DFT results

Zn₃FeO₄ in Pmc2₁, no. 26 by r2SCAN+U → magnetic moment per atom 0.00 μB per atom
MgMn₂Rh₂P₄ in Cmcm, no. 63 by r2SCAN+rVV10 → magnetic moment per atom 0.00 μB per atom
Ti₁₁Co₂NiC₁₁ in P4/mmm, no. 123 by r2SCAN meta-GGA (remark: the magnetic order is undecided) → magnetic moment per atom 0.17 μB per atom
MgIn2SiN4 in P21/c by r2SCAN meta-GGA → magnetic moment per atom 0.00 μB per atom